BaMgZnSe3 (space group #63); PET-OMat-S (machine-learned potential); elastic Debye temperature: 205.0 K
KHI2 (space group R-3m); DFT (r2SCAN) (remark: doubtful: two programs disagree under PBEsol; without LO-TO splitting); top optical phonon: 728 cm-1
ZnCdAs4 (space group P2/m); DFT (LDA); density of states within about 0.4 eV of the Fermi level: 0.391 states/eV per atom; energy of mixing from CdAs2 and ZnAs2 in the P-3m1 structure: 13.20 meV/atom; highest zone-centre vibration of the computed cell: 206.9 cm⁻¹
Mo2RhNi (space group #47); PET-OMAD-S (machine-learned potential) (remark: without LO-TO splitting); top optical phonon: 237 cm-1
AuAg2In (space group P4/mmm); DFT (r2SCAN); lattice constant a: 4.116 Å; lattice constant c: 4.342 Å; density: 11.91 g/cm³; mean distance to the nearest neighbour: 2.910 Å
RuIr7 (space group #225); LDA (VWN); density of states within about 0.2 eV of the Fermi level: 0.869 states/eV per atom
ordered Cd0.4Zn0.6O (space group #44); DD-r²SCANH; calculated smallest direct gap: 1.866 eV; vs lab value: Cd0.4Zn0.6O (alloy, wurtzite, P63mc): optical gap 2.95 eV (direct, electrodeposited polycrystalline film, optical transmission)
Cs2KYNb2O8 (space group #156); DFT-PBEsol; static permittivity: 12.6
Ti3W3Al2C4 (space group #164); PBEsol+DMFT; largest lasting moment of a d shell in the paramagnet: 0.043 μB; largest instantaneous moment of a d shell: 1.537 μB; mass enhancement of the quasiparticles: 1.027
MgMoSe4 (space group #15); vdW-DF-cx; density of states within about 0.4 eV of the Fermi level: 0.382 states/eV per atom
VRh3 (space group Pm-3m), -0.75% uniaxial strain along [111]; DFT-PBEsol (remark: without LO-TO splitting); top optical phonon: 240 cm-1
FeInF6 (space group R-3); LDA+U (remark: not the ground state); net moment: 0.62 μB/atom
ordered NiSn1.25Ge0.75 (space group #215), uniaxial strain ε = +1.6% along [001]; PBEsol+DMFT; largest lasting moment of a d shell in the paramagnet: 0.030 μB; largest instantaneous moment of a d shell: 0.956 μB; mass enhancement of the quasiparticles: 1.135
LaSeO3F (space group #2); r²SCAN+D4; mean electronic relative permittivity: 2.781; long-wavelength refractive index (mean over directions): 1.668
BaMgSe2 (space group #194); hybrid DFT (HSE06); density: 4.846 g/cm³; mean distance to the nearest neighbour: 2.930 Å; lattice constant a: 4.217 Å; lattice constant c: 14.22 Å; mean distance from the Mg site to its 6 nearest neighbours: 2.834 Å
Fr2Se3 (space group #36); rMS-RPBEl; energy of formation: -0.80 eV/atom
dihafnium sulfide (Hf2S) (space group #194); LAK (remark: doubtful); density of states within about 0.2 eV of the Fermi level: 0.428 states/eV per atom
CaSn2Pb2S5 (space group Imm2); hybrid DFT (HSE06) (remark: doubtful: the cell and its end members may not have kept one structure); energy of mixing from CaPb4S5 and CaSn4S5 in the Immm structure: 1.744 meV/atom
barium aluminum tantalate (Ba2AlTaO6) (space group #225); DFT-PBEsol (remark: without LO-TO splitting); top optical phonon: 780 cm-1
CuAl2Ga3O8 (space group #160); hybrid DFT (HSE06); calculated band gap: 1.48 eV
Nb5Pb3 (space group #65); PET-MAD-S 1.6 (machine-learned potential); lowest optical phonon at the zone centre (negative if imaginary): 50.07 cm⁻¹
K2PbSb2 (space group #72); hybrid DFT (HSE06); volume: 42.3 Å³/atom
ZrHfZn (space group #107); DFT (LDA); elastic constant C13: 112.7 GPa; elastic constant C33: 134.9 GPa; elastic constant C44: 81.17 GPa; Poisson's ratio (Hill average): 0.347; longitudinal speed of sound in a polycrystal: 4.203 km/s; transverse speed of sound in a polycrystal: 2.033 km/s
CdZn2Se3 (space group #157); DFT (r2SCAN); volume: 24.7 Å³/atom
scandium phosphate (ScPO4) (space group #65), in the unit cell of ScSbO4; hybrid DFT (HSE06); calculated smallest direct gap: 1.786 eV
AgLi2PS4 (space group #121); DFT (r2SCAN) (remark: without LO-TO splitting); top optical phonon: 526 cm-1
GeSi4C (space group #44); hybrid DFT (HSE06); lowest optical phonon at the zone centre (negative if imaginary): 119.6 cm⁻¹
MgCd2Hg2Te5 (space group Imm2); DFT (LDA); calculated smallest direct gap: 0.337 eV
ordered Mg0.2Zn0.8S (space group #166); DFT-PBEsol (remark: without LO-TO splitting); top optical phonon: 360 cm-1
WPdSi2 (space group P4/mmm); PBEsol+SOC; density of states within about 0.2 eV of the Fermi level: 0.488 states/eV per atom; mean Fermi velocity: 3.961 10⁵ m/s
Mn3FeAl4 (space group #123), (110) in-plane biaxial strain of +3%; DFT-PBEsol; lattice constant a: 2.846 Å; lattice constant c: 12.56 Å; density: 5.370 g/cm³; mean distance to the nearest neighbour: 2.493 Å; shortest distance from Mn to its first shell of neighbours: 2.543 Å; longest distance from Mn to its first shell of neighbours: 3.246 Å
ScNbMoGa (space group P4mm); hybrid DFT (HSE06); energy of formation: -0.31 eV/atom